Calculated properties

* low-cristobalite SiO2(101) (single-silanol coverage: 4.9 nm⁻²), band of the bend of OH bonded to Ru and Si (one mode per cell) at the reacting site after the step O-Ru(C5H5)* + HCOOH → O-Ru(O2CH)* + CpH (earlier: RuCp2 binds at O-H and loses Cp as CpH), A_cell = 1.6 nm²: r2SCAN+rVV10 (remark: such values missed their lab check in r2SCAN+rVV10; the product may have lower forms) harmonic wavenumber 1040 cm-1